Computed values

Crystal & Symmetry & Theory & Average volume per atom [Å³/atom] \\
\hline
LaSBr & P2$_{1}$/c & r²SCAN+D4 & 29.7 \\
copper beryllium tantalum nitride CuBe$_{2}$Ta$_{3}$N$_{3}$ & P3m1 & DFT-r2SCAN & 10.4 \\
cesium mercury sulfide Cs$_{2}$HgS$_{2}$ & Ibam & r²SCAN+rVV10 & 34.8 \\
SrAsBr & P4mm & r²SCAN+rVV10 & 27.4 \\
PbLaO2Cl & Cmcm & DFT-r2SCAN & 20.2 \\
scandium niobium rhodium hydride ScNbRhH$_{2}$ & P4/nmm & DFT-r2SCAN & 11.4 \\
PClO3 & P21 & vdW-DF3-opt2 & 15.4 \\
lithium palladium hydride LiPdH & P4$_{2}$/mmc & DFT-PBEsol & 10.5 \\